Computed values

According to DFT (PBE), RbHg₄As₃ (P4/mmm) (with the lattice vectors of CsHg₄As₃) (remark: doubtful) has a mean distance from the Rb site to its 16 nearest neighbours of 4.000 Å.